GGA-PBEsol gives Ni replacing Co in CoW [P63/mmc] (1 in every 18 substituted) a density of states within about 0.4 eV of the Fermi level of 0.930 states/eV per atom. WC gives neutral interstitial H in AlIn3Sb4 [P-1] (relative to the pure elements, supercell of 32 atoms) (remark: doubtful: it includes the strain energy of another functional's geometry) a defect formation energy of 0.6 eV.